Computed values

Task: estimate the PBE0-D3(BJ)/SMD//B3LYP-D4 with no outer waters result for the aqueous conversion of [Te(H3SiO4)(OH)3] (seesaw, singlet, ligand bound by 1 O, protonated at O ×3) to [TeO(H3SiO4)(OH)] (trigonal pyramidal, singlet, ligand bound by 1 O, protonated at O ×3) (balanced by liquid water; ligand, in any protonation state: silicate) (remark: not checked against measurements).
Answer: standard Gibbs energy change at 25 °C 4.9 kJ/mol

Task: estimate the r2SCAN+rVV10 result for a shorted capacitor of polar (Pca21) ZrO2 (001) between Mo(110) electrodes (8 cation planes thick, bcc Mo strained to fit the film, abrupt single-domain model, polarization counted from cubic fluorite, with 1/2 H added for each outermost cation at its top interface, polarized toward the top interface) (remark: not checked against measurements).
Answer: shift of the top interface's electron barrier from the stoichiometric interface's -0.07 eV

Task: estimate the HISS result for a Cd dopant on a Ti site (Cd_Ti) in tetragonal SrTiO₃ (μ_tot(q = +1) = 1 μB, μ_tot(q = 0) = 0 μB, q = 0 in a metastable atomic configuration) (remark: depends on the cell's size; may include a distortion of the host itself; such values missed their lab check).
Answer: vertical emission energy if radiative (electron capture at charge +1) 1.56 eV and vertical photoionization energy (hole release from charge +1) 2.50 eV

Q: What does r2SCAN+rVV10 give for a 3-atom In cluster on β-Si3N4(10-10) with 4.5 NH2 and 4.5 NH per nm² (lowest heaped or upright form) (remark: may include a change of the surface itself)?
A: The shortest In-In distance within the cluster is 2.84 Å, the shortest distance to a surface N atom is 2.37 Å, the net Bader charge on the cluster is 0.02 e, the net Hirshfeld spin moment on the cluster is 0.9 μB and the adhesion energy against the free cluster frozen in this shape (positive if bound) is 1.46 eV.

Q: What does LAK on r2SCAN geometries give for an O atom (bonded to 3 In and 1 Ga; 3.67 Å from the defect) at two interstitial H from a split H2 (charge 0; as one H on metal and a hydroxyl; the metals nearest to either H are In at 1.9 Å, In at 2.0 Å, In at 2.5 Å, In at 2.6 Å and In at 2.7 Å) in amorphous oxide with a metal composition of In:Ga:Zn = 10:1:1 (remark: such values missed their lab check; a learned potential made the glass)?
A: The quadrupole coupling C_Q of ¹⁷O is -1.90 MHz.

Q: What does HSE06 give for a Tc dopant on a Zr site (Tc_Zr) in monoclinic ZrO₂ (space group P2₁/c) (overall spin moment 3 μB when the defect charge is 0, 2 μB when it is -1) (remark: the host also self-traps holes; such values missed their lab check)?
A: The emission width at 0 K (hole capture at charge -1) is 0.55 eV.

Task: estimate the HSE06 result for Al on Ge's site next to F on O's site in alpha-quartz GeO2 (space group P3121) (charge -1, spin 1/2, about C1 symmetry, nucleus: Al with 3 O at 1.72 to 1.74 Å and 1 F at 1.73 Å, part of the defect, 3.28 Å from the atom with the most spin) (remark: this charge is never the stable one).
Answer: quadrupole coupling eQVzz/h of ²⁷Al 6.35 MHz, field-gradient asymmetry η 0.44, net spin on the atom (in its Voronoi cell) 0.003 electrons, net p spin on the atom (in its PAW sphere) -0.001 electrons and net d spin on the atom (in its PAW sphere) -0.001 electrons

Q: What does HSE06 give for an N vacancy near the interface of Si3N4 on the polar faces of GaN (3.7 Å into the amorphous Si3N4 from interface 2, the N face, (000-1), of GaN against Si3N4, at a site bonded to 3 Si) (remark: one site in one model; the carrier is trapped on other atoms nearby; this method missed its lab check)?
A: The isotropic N-14 hyperfine coupling of the atom with the most spin (charge state 0) is 27.5 MHz.

Q: What does HSE06//r2SCAN+rVV10 give for the reaction 1/2 I2(g) → I(surface) on I/Ge(100), coverage 3.1 I nm⁻², adsorbed on the clean p(2×2) buckled-dimer reconstruction (1.28 nm² surface cell) (remark: r2SCAN+rVV10 missed its lab check on metals)?
A: The mean reaction energy (from zero up to this coverage) is -1.46 eV and the mean reaction energy (from 1.6 per nm² up to this coverage) is -1.44 eV.

Q: What does TASK give for substitutional C on an O site near the amorphous HfO₂/amorphous InGaZnO₄ interface (1.0 Å deep in a-InGaZnO₄, measured from interface 2) (remark: one site in one model; shallow levels aren't counted; includes a wider rearrangement of the stack)?
A: The stable charge with the Fermi level at the VBM of amorphous InGaZnO4 is 6 e and the stable charge with the Fermi level at the CBM of amorphous InGaZnO4 is 4 e.

Task: estimate the r2SCAN molecular dynamics result for the recoil ejection of Cl from the surface of initially bare cubic TaN(100), then modified (added Cl: 7.8 per nm²) (kick along the outward normal to the Cl atom, which has 1 Cl-Ta bond to the surface and is outermost, 0.77 nm² cell at 0 K) (remark: not checked against measurements; may be off, as the trajectory didn't conserve energy well; the fragment may still share charge with the slab where its flight was stopped; r2SCAN probably overstates the slab's magnetism; from the kinematics of one elastic head-on hit from behind, so not a sputtering threshold).
Answer: minimum He ion energy to give the threshold recoil 11.2 eV, minimum Ne ion energy to give the threshold recoil 4.41 eV, minimum Ar ion energy to give the threshold recoil 4.09 eV, minimum Kr ion energy to give the threshold recoil 4.88 eV, minimum Xe ion energy to give the threshold recoil 6.09 eV and minimum electron energy to give the threshold recoil 62.1 keV

Q: What does r2SCAN give for substitutional C on Si sites at the MoSi₂(110)/TaN(0001) interface (tetragonal MoSi₂, Ta-terminated WC-type TaN) (solute coverage 1 atom per 0.71 nm², 4:9 coincidence cell, 0.1° rotation, TaN strained 2.8% and 2.5%) (remark: this method missed its lab check; an idealized interface, with no sites tried inside the TaN; the host has moments that may be an artifact; the conductor would break within itself first)?
A: The Rice-Wang change in the work of separation per solute atom (negative if embrittling) (solute on the MoSi2 fracture surface) is 1.06 eV and the change in the work of separation per area (solute on the MoSi2 fracture surface) is 0.24 J/m².

Task: estimate the r2SCAN+rVV10//rev-vdW-DF2 result for the reaction Ir(EtCp)(cod)* → Ir(cyclo[CCH2CH2CHCHCH2CH2CH])(EtCp)* + H* on Ir(211) (cod: 1,5-cyclooctadiene) (remark: the same calculation in rev-vdW-DF2 missed its lab check; an adsorbate's ring lies on the surface, and has nearly left its metal).
Answer: activation barrier from the adsorbed reactant 0.27 eV

Q: What does RPBE on r2SCAN+rVV10 geometries give for a shorted capacitor of polar (Pca21) Hf0.5Zr0.5O2 (111) between Ru(0001) electrodes (6 cation planes thick, ordered alloy, hcp Ru strained to fit the film, abrupt single-domain model, polarization counted from cubic fluorite, with Zn in place of all the outermost cations and 1 O removed for each outermost cation at its top interface) (remark: not checked against measurements)?
A: The difference between the polarities in the two interfaces' mean electron barrier (polarized up minus down) is -0.21 eV and the energy difference between the polarities (polarized up minus down) is -0.32 J/m².

Task: estimate the HSE06 ΔSCF on r2SCAN geometries result for a Ga atom (neighbours O at 1.82, 1.86 and 1.90 Å; H at 1.53 Å; nearest metal In at 3.00 Å; 1.53 Å from the defect) at an O vacancy holding one H (charge -1; as H on metal; the missing O was bonded to 2 In and 2 Ga; nearest metals In at 1.6 Å, In at 2.0 Å, Ga at 2.2 Å, Ga at 3.0 Å and Ga at 3.3 Å) in a-InGaO (In:Ga = 2:1) (remark: not checked against measurements; a learned potential made the glass; it may ionize in a larger cell; metals trap two of the electrons, and in HSE06 such forms are almost never as stable as charge +1; includes a lasting rearrangement of the glass; without the cell's charged background, about 0.2 eV higher per unit of positive charge).
Answer: core-level Ga 2p binding-energy shift (relative to its element's mean in the defect-free film) -0.64 eV

Q: What does rev-vdW-DF2//r2SCAN+rVV10 give for initially bare α-Al2O3(1-102), after replacing 1.6 O per nm² by S (1.22 nm² cell)?
A: The shift of the vacuum level from the unmodified surface (against the potential deep in the slab) is 0.67 eV.

Q: What does ωB97M-V//ωB97X-D3(BJ) give for the gas-phase dissociation VCl3(OtBu) → VCl2(OtBu) + Cl (remark: not checked against measurements)?
A: The bond dissociation energy at 0 K is 2.98 eV.

Q: What does LAK on r2SCAN geometries give for an O atom (bonded to 1 In, 2 Ga and 1 Zn; 2.93 Å from the defect) at an O vacancy with one H 3.6 Å away (charge -1; as H on metal; the missing O was bonded to 1 Ga and 3 Zn; the metals nearest to the vacant site are Zn at 1.2 Å, Ga at 1.6 Å, Zn at 2.4 Å, Ga at 3.0 Å and Ga at 3.5 Å) in amorphous oxide with a metal composition of In:Ga:Zn = 1:3:2 (remark: such values missed their lab check; a learned potential made the glass; metals trap two of the electrons, and in HSE06 such forms are almost never as stable as charge +1)?
A: The quadrupole coupling C_Q of ¹⁷O is -2.37 MHz.

Task: estimate the LAK with a full core hole on r2SCAN geometries result for an O atom (neighbours Zn at 1.80 Å (which has 3 O), Ga at 1.89 Å (4 O), Zn at 1.99 Å (5 O), Zn at 2.16 Å (4 O); 3.59 Å from the defect) at an O vacancy (charge +2; the missing O was bonded to 1 Ga and 3 Zn; nearest metals Zn at 2.5 Å, Zn at 2.7 Å, Zn at 2.8 Å, Zn at 2.9 Å and Ga at 3.0 Å) in a-GaZnO (Ga:Zn = 1:2) (convolved with a 1 eV broadening function, energies calibrated on the observed peak of ZnO) (remark: not checked against measurements; a learned potential made the glass; includes a lasting rearrangement of the glass).
Answer: peak cross-section of the O K-edge absorption (1st of 2 peaks) 0.94 Mb and peak cross-section of the O K-edge absorption (2nd of 2 peaks) 0.52 Mb

Q: What does HSE06 at r2SCAN's lattice give for a Li dopant on an In site (Li_In) in zinc-blende InP (space group F4̄3m) (Td configuration in charge state -2)?
A: The mean distance from Li to 4 P neighbours (for the defect's Li, 64-site cell, one k-point) is 2.454 Å.

Q: What does HSE06 give for C on N's site next to Zr on Al's site in wurtzite AlN (space group P63mc) (charge -1, spin 1/2, about Cs symmetry, nucleus: Zr with 4 N at 2.09 to 2.78 Å and 1 C at 2.14 Å, part of the defect and with the most spin) (remark: hardly checked against measurements for such a metal; much of the isotropic part may be the PAW potential's error; the isotropic part is numerically unsure by about 3 MHz; the orbital term is left out, and may be large; the isotropic part lacks core polarization)?
A: The principal ⁹¹Zr hyperfine value (smallest in size) is 28.8 MHz, the principal ⁹¹Zr hyperfine value (middle in size) is 59.6 MHz and the principal ⁹¹Zr hyperfine value (largest in size) is 76.3 MHz.

Task: estimate the r2SCAN molecular dynamics result for the recoil ejection of HfF(OH) from the surface of amorphous HfO2 with 6.7 OH per nm², then modified (added HF: 1.7 per nm²) (10.69 eV kick of the HfF(OH) group as a whole away from the surface along its normal, attached through 4 Hf-O bonds, Hf 2.06 Å below the topmost atom, 1.19 nm² cell at 0 K, one trajectory, fragment = kicked atoms with any co-departing ligands, minus dropped ones) (remark: may be off, as the trajectory didn't conserve energy well; a learned potential made the glass).
Answer: rise of the departing fragment (at 17.8 fs) 0.53 Å, rise of the departing fragment (at 37.3 fs) 1.02 Å, rise of the departing fragment (at 64.3 fs) 1.50 Å, rise of the departing fragment (at 106.3 fs) 2.01 Å, rise of the departing fragment (at 155.8 fs) 2.50 Å and rise of the departing fragment (at 210.41 fs) 3.00 Å

Task: estimate the r2SCAN+rVV10 result for the ligand transfer F* + SiCl3(CH3) → Cl* + SiFCl2(CH3), which hands Cl to a top Sc atom (originally bonded to 5 F) on (100) ScF₃ at the fivefold site (1.62 nm² surface cell).
Answer: zero-point correction to the activation barrier (from the adsorbed state) -0.01 eV, zero-point correction to the transition-state energy (relative to the separated reactants) 0.02 eV, zero-point correction to the adsorption energy before reaction 0.02 eV and zero-point correction to the reaction energy (from the separated reactants to the separated products) 0.01 eV

Q: What does r2SCAN give for Sn-substituted R3m InGaZnO₄ (Zn-site fraction 4%, dopant density 4.9×10²⁰ cm⁻³) (neutral impurities arranged periodically in a crystal with distinct Ga and Zn layers, at the pure host's r2SCAN lattice constants) (remark: not checked against measurements)?
A: The mean linear lattice strain if the cell were freed is 0.235 %, the lattice strain along c if the cell were freed is 0.320 %, the lattice strain perpendicular to c if the cell were freed is 0.193 %, the linear lattice strain per dopant density is 4.79 Å³ and the computed change in the band gap from the dopants' lattice strain alone is -0.029 eV.

Q: What does PBEsol on HSE06 geometries give for a defect pair of an Al dopant on a Hf site and an Al dopant on a Hf site (Al_Hf–Al_Hf) in HfZrO₄ (space group Pc) (polar orthorhombic phase, Hf and Zr in alternate (001) planes, charge -1, spin 1/2, about C1 symmetry, nucleus: Hf with 7 O at 2.05 to 2.31 Å, 3.61 Å from the atom with the most spin) (remark: this charge is never the stable one; the isotropic part lacks core polarization)?
A: The isotropic ¹⁷⁷Hf hyperfine coupling a is -8.59 MHz and the axial ¹⁷⁷Hf hyperfine coupling b (A∥ = a + 2b) is 0.53 MHz.

Task: estimate the LDA + Landauer transport result for Co on the Si site at the (011) twin boundary in MnP-type NiSi (segregant areal density 1.51 nm^-2) (remark: the same calculation in r2SCAN missed its lab check on pure metals' clean boundaries; the solute hardly binds there; the solute's site lies off the boundary plane; what a magnetic solute adds depends strongly on the functional; may not be converged).
Answer: specific resistance added to the clean boundary's 0.52 fΩ m², specific resistance 2.28 fΩ m², mean electron reflection probability 56.6 % and Landauer conductance per area 0.2480 ×10¹⁵ S/m²

Q: What does rev-vdW-DF2 give for atomic N on the Si-terminated hexagonal MoSi2(10-11) surface (nitrogen overlayer of 9.8 atoms/nm² (7 per cell), most loosely bound atom at its most stable binding site, others left adsorbed) (remark: the layer reconstructs the surface, and other reconstructions may be lower)?
A: The largest displacement of a host atom (in the cell, from all its N atoms together) is 1.76 Å and the strain energy of the host lattice (in the cell, from all its N atoms together) is 4.98 eV.

Task: estimate the DD-RSH-CAM result for a Re dopant on a Zr site (Re_Zr) in zircon-type ZrSiO₄.
Answer: emission width at 300 K (electron capture at charge +1) 0.93 eV

Task: estimate the LAK on r2SCAN geometries result for a Ga atom (bonded to 5 O and 1 H; to 6 O without the defect; 2.13 Å from the defect) at an O vacancy holding one H (charge +1; as H on metal; the missing O was bonded to 3 Ga; nearest metals Ga at 2.0 Å, Ga at 2.1 Å, Ga at 2.2 Å, In at 3.5 Å and In at 3.7 Å) in a-InGaO (In:Ga = 1:5) (remark: such values missed their lab check; a learned potential made the glass; the sign means little, as η is near 1).
Answer: quadrupole coupling C_Q of ⁷¹Ga -12.6 MHz

Task: estimate the r2SCAN result for an In atom (bonded to 6 O at 2.03 to 2.47 Å) in amorphous oxide with a metal composition of In:Ga:Zn = 5:1:3 (quenched, defect-free, sample ID 6) (remark: such values missed their lab check, which had only other elements; a learned potential made the glass).
Answer: quadrupole coupling C_Q of ¹¹⁵In -270 MHz and field-gradient asymmetry η 0.59

Q: What does r2SCAN give for Be+Zr co-substituted rocksalt GaN (cation-site fractions: 8.33% Be, 8.33% Zr) (stress-free, Ga₄₀Be₄Zr₄N₄₈ SQS supercell, one configuration) (remark: the same calculation in r2SCAN+rVV10 missed its lab check)?
A: The energy relative to the wurtzite phase is 750.2 meV per formula unit.

Q: What does PBEsol on HSE06 geometries give for Mg on Ga's site next to Mn on Ga's site in wurtzite GaN (space group P63mc) (charge 0, spin 3/2, about Cs symmetry, nucleus: Ga with 4 N at 1.94 to 1.95 Å, 3.22 Å from the atom with the most spin, mean of 2 alike)?
A: The quadrupole coupling eQVzz/h of ⁶⁹Ga is 5.09 MHz and the net spin on the atom (in its Voronoi cell) is 0.017 electrons.